First-principles data

* stepped Au(100) surface with a single Co adatom at a close-packed step: RPBE relative energy of the lower-edge step site (terrace = 0) -0.134 eV
* lone Zn adatom at a square-microfaceted A step on Rh(111): PBEsol relative energy of the lower-edge step site (terrace = 0) -0.909 eV
* a single Sn adatom at an A step (with a square microfacet) of Ru(0001): r²SCAN+rVV10 (remark: the slab's magnetism may be an artefact) relative energy of the lower-edge step site (terrace = 0) -1.089 eV